rev-vdW-DF2 predicts that HfNbSe2Te2 (C2/m) has an atomic volume of 26 Å^3/atom.

HSE06 hybrid DFT predicts that Mg6SSeTe4 (P3m1) (+3.38% shear deformation between [0001] and [11-20]) has a calculated smallest valence-to-conduction band gap at the same k-point of 2.640 eV, a direction-averaged hole mass m_h (harmonic mean) of 0.574 m_0, an energy difference ΔE with respect to the unstrained lattice of 1.351 meV/atom and a σ_shear of 0.421 GPa.

rev-vdW-DF2 gives TiTa2W8 (C2/m) (remark: doubtful: it includes the strain energy of another functional's geometry) a formation energy per atom of -0.1 eV atom⁻¹.

PBEsol+DMFT predicts that FeHfF6 (R-3) has a calculated energy band gap of 3.8 eV.

r2SCAN meta-GGA predicts that Co3PdNi2 (P3m1) has a magnetization M of 1.2 μB per atom.

r2SCAN meta-GGA predicts that NiB2O4 (C2/c) (spins parallel) has a largest on-site spin moment of 1.691 μB.

SevenNet-0 (machine-learned potential) gives Au2Cu7Sn3 (P3m1) an elastic tensor component C44 of 10.70 GPa, an isotropic Poisson ratio (VRH) of 0.423, a longitudinal acoustic velocity (polycrystalline average) of 3.288 km/s, a polycrystalline shear wave velocity of 1.199 km/s and a Debye temperature from elastic constants of 158.9 K.

DFT (PBEsol) gives Na2AuCoO4 (Pm) (+1% biaxial strain parallel to (100)) an atomic volume of 14 Å^3/atom.

DFT (PBEsol) predicts that NbWCN (P3m1) has a formation energy per atom of -0.5 eV atom⁻¹.

r2SCAN meta-GGA gives Ag2SiO3 (P212121) (-0.75% biaxial strain in the (001) plane) a longest Ag bond length in the first coordination shell of 2.888 Å and a relative change in the (001) interplanar spacing of 1.219 %.

DFT (PBEsol) predicts that AgGa2PSe2 (I-4m2) has an atomic volume of 23 Å^3/atom.

r²SCAN+D3(BJ) predicts that NbS2 (C2/m) (remark: doubtful: the cell's symmetry or starting geometry may have kept it from a lower structure) has a density of states N(E) averaged over approximately E_F ± 0.4 eV of 0.517 states/eV per atom.

DFT (PBEsol) gives Sr4ZnCdPb4O2S12 (P-4) an atomic volume of 25 Å^3/atom.

r²SCAN+D3(BJ) predicts that SbTeSe4 (P2/m) has a density of states N(E) averaged over approximately E_F ± 0.4 eV of 0.344 states/eV per atom and a ΔE vs. C2/c order of -0.426 meV/atom.

SevenNet-l3i5 (machine-learned potential) gives RuTaO4 (P2/c) an atomic volume of 11 Å^3/atom.

SevenNet-l3i5 (machine-learned potential) gives VAu7 (I4/mmm) a formation energy per atom of 0.0 eV atom⁻¹.